Computed values

SnTaTe$_4$ (space group P-6m2) | optB88-vdW | mean atomic volume 31.3 A^3/atom